## MnCoGe in I4mm
HISS results
remark: doubtful: it relaxed to a cell whose proportions differ from the given one's by over 8%
incompressibility: 105 GPa

## AuS in P21/c
r2SCAN+D3(BJ) results
incompressibility: 57 GPa

## SSb4Sc5 in I4/mmm
DFT-PBEsol results
incompressibility: 75 GPa

## O12Ti2W3 in Pbcn
DFT-PBEsol results
incompressibility: 64 GPa

## CdMgSe2 in P-4m2
DFT-PBEsol results
incompressibility: 50 GPa

## RuY in R-3m
DFT-PBEsol results
incompressibility: 108 GPa

## Ag3O4Sb in C2/c
SevenNet-0 (machine-learned potential) results
incompressibility: 46 GPa

## Br6C6 in P21/c, keeping the C6Cl6 lattice
rVV10 results
incompressibility: 46 GPa

## In5Ir2 in C2/c
PET-OMat-S (machine-learned potential) results
incompressibility: 89 GPa

## BiRbS2 in R3m
DFT-PBEsol results
incompressibility: 41 GPa

## AsITe in P3m1
rev-vdW-DF2 results
incompressibility: 26 GPa

## Fe4GaIr2Sn in P-4m2, keeping the Fe4Ir2GaGe lattice
PET-OMat-S (machine-learned potential) results
incompressibility: 204 GPa

## Na3S4Ta in I-42m
MACE-MPA-0 (machine-learned potential) results
incompressibility: 22 GPa

## MoSi2Ta2 in P4/mbm
DFT (r2SCAN) results
incompressibility: 231 GPa

## Ni7W in P-6m2
DFT-PBEsol results
incompressibility: 253 GPa

## Be4FeGe in F-43m
DFT-PBEsol results
incompressibility: 155 GPa

## La2GaTe in R-3m
DFT (r2SCAN) results
incompressibility: 52 GPa

## C3Ga5N in P63mc
DFT (r2SCAN) results
incompressibility: 154 GPa

## SrAg2S2 in P-3m1
PET-OMAD-S (machine-learned potential) results
incompressibility: 63 GPa

## Ge3Pd2Sc2 in Cmcm
PET-OMat-S (machine-learned potential) results
incompressibility: 107 GPa

## Au2Br6Te in R-3
rev-vdW-DF2 results
incompressibility: 19 GPa

## CaSr4Zn in P4/mmm
hybrid DFT (HSE06) results
incompressibility: 15 GPa

## Au3Cu in I4/mmm
EAM (force field) results
incompressibility: 211 GPa

## Ti2CdI4 in C2/m
PET-OMat-S (machine-learned potential) results
remark: doubtful: it relaxed to a cell whose proportions differ from the given one's by over 8%
incompressibility: 8 GPa

## Ga2O6Sr3 in R-3c
DFT (r2SCAN) results
incompressibility: 75 GPa

## LiNi2Pd2Pt4 in Imm2
PET-OMat-S (machine-learned potential) results
incompressibility: 177 GPa

## FePd2Rh in P4/mmm, keeping the FeRhNi2 lattice
DFT (r2SCAN) results
incompressibility: 455 GPa

## La2HfSn2 in Immm
hybrid DFT (HSE06) results
incompressibility: 68 GPa

## Ge2MoSi4Ta2 in C2
PET-OMat-S (machine-learned potential) results
incompressibility: 178 GPa

## In2N4ScY in Pmm2
MACE-MPA-0 (machine-learned potential) results
incompressibility: 108 GPa

## CuNZr3 in Cmcm
DFT-PBEsol results
incompressibility: 155 GPa

## Cd4MnRh2 in P4/mmm
MACE-MPA-0 (machine-learned potential) results
incompressibility: 88 GPa